First-principles data

(11-20)-oriented hexagonal vanadium disilicide surface, 9.8 Å thick film
functional: HISS
remark: doubtful: it includes the strain energy of another functional's geometry
surface energy σ: 2.5 J m-2

(110)-oriented tetragonal Zr5Rh4Cu surface [#123], 7.0 Å thick film
functional: PET-OMAD-S (machine-learned potential)
surface energy σ: 1.5 J m-2

Hf2Ni2Zn3 [C2/m], (001) surface, 11.6 Å film
functional: PBEsol
surface energy σ: 1.8 J m-2

(110)-oriented tetragonal Al2AsBi surface [#122], 10.6 Å thick film
functional: PBEsol
surface energy σ: 0.6 J m-2

(001)-oriented cubic MgTi4O8 surface [#216], 8.4 Å thick film
functional: PBEsol
surface energy σ: 0.7 J m-2

(100)-oriented CrB-type scandium monosilicide surface, 4.0 Å thick film
functional: PBEsol
surface energy σ: 2.0 J m-2

(110)-oriented tetragonal Mg3Ir2Ag surface [#123], 6.7 Å thick film
functional: r2SCAN+rVV10
surface energy σ: 1.9 J m-2

(001)-oriented orthorhombic InCdBr3 surface [#62], 15.1 Å thick film
functional: r2SCAN
surface energy σ: 0.1 J m-2

(100)-oriented orthorhombic Rb2NiSb2 surface [#63], 7.3 Å thick film
functional: HISS+SOC
remark: doubtful: it includes the strain energy of another functional's geometry
surface energy σ: 0.2 J m-2

(010)-oriented monoclinic BaLaCuS3 surface [#11], 4.1 Å thick film
functional: BEEF-vdW
remark: doubtful: it includes the strain energy of another functional's geometry
surface energy σ: 0.6 J m-2

PtNi2 [C2/m], (010) surface, 7.3 Å film
functional: MEAM (force field)
surface energy σ: 2.0 J m-2

(010)-oriented monoclinic Sr2PtZn surface [#11], 8.8 Å thick film
functional: PBEsol
surface energy σ: 0.7 J m-2

Sc4AgZn [P4/mmm], (110) surface, 6.9 Å film
functional: r2SCAN+rVV10
surface energy σ: 1.3 J m-2

(10-10)-oriented trigonal Ni2Cu7 surface [#162], 15.0 Å thick film
functional: PBEsol
surface energy σ: 2.2 J m-2

(11-20)-oriented hexagonal LaZnSi surface [#187], 23.0 Å thick film
functional: AM05
remark: doubtful: it includes the strain energy of another functional's geometry
surface energy σ: 1.5 J m-2

(010)-oriented orthorhombic MoRu3Ni2 surface [#38], 8.0 Å thick film
functional: PBEsol
surface energy σ: 3.1 J m-2

(010)-oriented monoclinic Sc3AsTe3 surface [#11], 7.9 Å thick film
functional: r2SCAN
surface energy σ: 0.7 J m-2

(100)-oriented monoclinic Ti2Al5 surface [#12], 5.7 Å thick film
functional: PBEsol
surface energy σ: 2.0 J m-2

(010)-oriented monoclinic Cu2SiS3 surface, 5.5 Å thick film
functional: MACE-MPA-0 (machine-learned potential)
surface energy σ: 0.3 J m-2

(110)-oriented tetragonal Cu4Zn5 surface [#139], 11.2 Å thick film
functional: PBEsol
surface energy σ: 1.4 J m-2

(11-20)-oriented rhombohedral NaLi4NBr2 surface [#166], 9.5 Å thick film
functional: HSE06
surface energy σ: 0.3 J m-2

(001)-oriented orthorhombic Ba3CaMg surface [#63], 6.2 Å thick film
functional: r2SCAN
surface energy σ: 0.3 J m-2

(11-20)-oriented rhombohedral PdNiF6 surface [#148], 9.8 Å thick film
functional: HSE06
surface energy σ: 0.6 J m-2

(010)-oriented monoclinic HfNbTi2C4 surface [#8], 6.3 Å thick film
functional: r2SCAN
surface energy σ: 3.6 J m-2

(10-10)-oriented rhombohedral TaW6 surface [#148], 6.8 Å thick film
functional: EAM (force field)
surface energy σ: 2.7 J m-2

(11-20)-oriented trigonal silver aluminum selenide surface [#156], 3.7 Å thick film
functional: PBEsol
surface energy σ: 0.1 J m-2

(100)-oriented monoclinic V5Pd surface [#12], 13.3 Å thick film
functional: PBEsol
surface energy σ: 3.2 J m-2

(100)-oriented monoclinic YCuSi3 surface [#10], 7.9 Å thick film
functional: r2SCAN
surface energy σ: 1.3 J m-2

(001)-oriented tetragonal VNbO4 surface [#88], 5.1 Å thick film
functional: HISS
remark: doubtful: it includes the strain energy of another functional's geometry
surface energy σ: 0.6 J m-2

(110)-oriented monoclinic Pb2Sn4S3Se3 surface [#10], 3.6 Å thick film
functional: r2SCAN+rVV10
surface energy σ: 0.5 J m-2

(001)-oriented rocksalt zirconium nitride surface, 9.1 Å thick film
functional: PBEsol
surface energy σ: 1.7 J m-2

(110)-oriented cubic HfZrRuRh surface [#216], 9.1 Å thick film
functional: r2SCAN+rVV10+SOC
remark: doubtful: it includes the strain energy of another functional's geometry
surface energy σ: 2.1 J m-2